Computed values

With WC, we obtain for Pt substituting for Ru (PtRu) (site 4 of 4) in Ta3NbRu4 in P4/mmm (12.5% Pt-doped) a density of states within about 0.4 eV of the Fermi level of 0.854 states/eV per atom.

With DFT (r2SCAN), we obtain for Bi substituting for Sn (BiSn) in Sn2WMo2S10 in P1 (1 out of 4) (remark: doubtful: it includes the strain energy of another functional's geometry) a substitution energy of 0.6 eV.